Computed values

EtOH adsorbed on α-cristobalite SiO2(101) with 4.9 OCH3 per nm², non-dissociative adsorption, θ = 0.61 nm⁻² | r2SCAN+rVV10 (remark: distant slab atoms move, so it may depend on the cell's size) | surface deformation energy 0.07 eV | adsorbate distortion energy 0.01 eV | adsorbate-surface interaction energy E_int at the adsorbed geometry -0.62 eV | adsorption energy contribution from nonlocal vdW correlation -0.24 eV